According to r2SCAN+rVV10, a surface Ir atom (bonded to 9 Ir, and to C of the adsorbate; 1.2 Å below the adsorbate-free surface's top heavy atom; one of 2 alike) beside reacted Mo(CO)6 (split into C5MoO5 (on Ir and O) and CO (on Ir)) on 0.25 ML O(fcc)/Ir(111)-(2×2) (coverage 0.98 per nm²) (remark: other products may be lower) has a shortest bond length Ir-Ir of 2.67 Å, a longest bond length Ir-Ir of 2.75 Å and a bond length Ir-C (to the adsorbate) of 2.00 Å.